Simulation summary

Q: What does r2SCAN, of the electrons alone, at long wavelengths give for orthorhombic Bi2 Cl4 Hg1 Se2 in Pnnm?
A: The refr. index is 2.484 and the birefringence Δn is 0.308.

Task: estimate the r2SCAN, of the electrons alone, at long wavelengths result for LaSiAsO6 in P312.
Answer: refr. index 1.894 and birefringence Δn 0.001